crystal & symmetry & system & method & volume [A^3/atom] \\
\hline
ZrWC2 & P-6m2 & -1.2% uniaxial strain along [1-100] & GGA-PBEsol & 11 \\